Calculated properties

Task: estimate the PBEsol+DMFT result for Fe5Ge2 (Ibam).
Answer: calculated band gap 0.00 eV